DFT results

compound  space group  case  theory  remark  isotropic hyperfine coupling constant of ¹⁷⁷Hf [MHz]  ¹⁷⁷Hf anisotropic hyperfine parameter b (A∥ = a + 2b) [MHz]
monoclinic HfO2  P21/c  Sc on Hf's site next to Ta on Hf's site, charge -1, spin 1/2, about C1 symmetry, nucleus: Hf with 7 O at 2.01 to 2.27 Å, 4.01 Å from the atom with the most spin  DD-PBE0 on HSE06 geometries  hardly checked against measurements for such a metal; the isotropic part lacks core polarization  5.29  0.33